Formula  Symmetry  Case  Theory  Remark  Result
amorphous In2O3  -  In atom (bonded to 6 O; 2.72 Å from the defect) at interstitial H (charge -1; as a hydroxyl; nearest metals In at 2.6 Å, In at 2.7 Å, In at 3.0 Å, In at 3.2 Å and In at 3.2 Å)  r²SCAN  not checked against measurements; a learned potential made the glass; it may ionize in a larger cell; metals trap two of the electrons, and in HSE06 such forms are almost never as stable as charge +1; includes a lasting rearrangement of the glass; without the cell's charged background, about 0.2 eV higher per unit of positive charge; with the core hole its sign may differ  initial-state In 1s core-level shift (CLS) from the mean In binding energy in the defect-free film -0.05 eV; initial-state ΔBE(In 1s) vs. the same atom without the defect 0.14 eV
I_Al in Al3Ta(110) (Al-terminated, top-plane site)  -  I moves off-site on relaxation  RPBE on rescaled rev-vdW-DF2 geometries  the same calculation in rev-vdW-DF2 missed its lab check on pure metals  E_f(I_Al) vs. HI(g) − 0.5 H2(g) and solid Al -0.01 eV; segregation energy relative to the equivalent site 5.3 Å below the surface (negative if this site is favored) -4.60 eV
H-covered diamond(111)  -  reaction CH3(g) + H* → CH4(g) (abstraction by a radical) at a surface C atom, surface cell area 0.88 nm²  ωB97M-V//r2SCAN+rVV10  not checked against measurements  adsorption energy before reaction, E(adsorbed) − E(separated) -0.14 eV; reaction energy after desorption of the gaseous product, relative to the separated reactants -0.20 eV; pre-desorption reaction energy, from separated reactants to adsorbed products -0.37 eV; E_des of the gaseous product 0.17 eV
gas-phase dissociation SnMe2Br → SnMe2 + Br  -  -  CCSD(T)//ωB97X-D3(BJ)  not checked against measurements  bond dissociation energy at 0 K 2.38 eV
Al_Hf–V_O pair at the 180° domain wall lying in the (100) plane of the polar o-phase (Pca2₁) of HfO2  -  with the tetragonal pattern reversed and the polar layers in register, charge +1, defect at (0, 0, 0) and (0.25, -0.25, -0.25) of the non-polar parent's cell, 3-fold O site, one defect per 51 Å² of wall  PBEsol on r2SCAN+rVV10 geometries  not checked against measurements; the defect partly reverses its neighbours; the defect changes its form as the wall passes; uncorrected for its images' field, which can attract the wall  defect energy offset between the two domains, magnitude 0.617 eV
Si(001)-(2×1) with all other surface sites capped by H  -  reaction C2H4(g) → C2H4* (addition to dangling bonds; one C atom bonds to each site) at the two atoms of one dimer (bare Ge and bare Ge), surface cell area 2.36 nm²  transition-state theory on rev-vdW-DF2//r2SCAN+rVV10  r2SCAN+rVV10 missed its lab check on barriers  log10 of the number of barrier crossings per second per free site from the gas at 1 Torr, 400 °C 3.4; log10 of the number of barrier crossings per second per free site from the gas at 1 Torr, 600 °C 3.1; log10 of the number of barrier crossings per second per free site from the gas at 1 Torr, 800 °C 2.9; log10 of the number of barrier crossings per second per free site from the gas at 1 Torr, 1000 °C 2.8; common logarithm of the rate constant in s⁻¹ for the adsorbed reactant to cross the barrier at 400 °C 9.9; common logarithm of the rate constant in s⁻¹ for the adsorbed reactant to cross the barrier at 600 °C 10.4
adsorbed cyclo-CCCHCHCHCH on the (211) surface of rhodium  -  -  r2SCAN+rVV10//rev-vdW-DF2  the same calculation in rev-vdW-DF2 missed its lab check; the slab's lower magnetic state isn't used  formation energy referenced to gas-phase CH4 and H2 5.95 eV
gaseous BMeBr  -  name: bromo(methyl)boron  ωB97M-V//ωB97X-D3(BJ)  -  B 2p weight in the hole orbital created by vertical ionization 44 %; B 2s weight in the hole orbital created by vertical ionization 20 %; Br 4p weight in the hole orbital created by vertical ionization 17 %; H 1s weight in the hole orbital created by vertical ionization 6 %; weight of the vertical-ionisation hole orbital outside the span of the occupied free-atom shells 9 %; r_rms of the orbital vacated on vertical ionisation 1.6 angstrom
Pb-doped polar orthorhombic ZrO2 (Pca2₁) with Pb on 3.12% of cation sites and charge-compensating vacancies on 1.56% of O sites  -  zero stress, one Zr31PbO63 SQS supercell, coherent switching, oxygen moving across the cation planes, Pbcm pathway  r²SCAN  not checked against measurements  energy barrier to polarisation reversal, ΔEb 136.0 meV per formula unit; energy of the switched state relative to the initial state, with the dopant sites unchanged 0.0 meV per formula unit; spontaneous polarisation along c, taken as half the switched charge 66.2 μC/cm²
AlB2-type BaGa2  P6/mmm  r2SCAN structure  HSE  -  G/A (ballistic) across (0001) 0.118 ×10¹⁵ S/m²; G/A (ballistic) across (10-10) 0.326 ×10¹⁵ S/m²; G/A (ballistic) across (11-20) 0.322 ×10¹⁵ S/m²; G/A (ballistic) across (10-11) 0.281 ×10¹⁵ S/m²
RuF(NH2) + F channel of gas-phase RuF2(NH2) dissociation  -  -  CCSD(T)//ωB97X-D3(BJ)  not checked against measurements; a ground state's spin is unsure  bond dissociation energy at 0 K 3.89 eV
surface-hydroxylated m-HfO2(-111) (2.3 OH_t and 2.3 OH_br per nm²)  -  surface O atom (bonded to Hf, and to Mo of the adsorbate; accepting an H bond from O; 0.1 Å above the adsorbate-free surface's top heavy atom) beside the adsorbed product of the step O-H* + MoO2Cl2 → O-MoO2Cl* + HCl, adsorbed at an areal density of 0.76/nm²  r2SCAN+rVV10  the product may have lower forms  bond length d(O-Hf) 2.20 angstrom; interatomic distance of the O-Mo bond (substrate to adsorbate) 1.78 angstrom; H···A hydrogen-bond length (accepted from O) 2.10 angstrom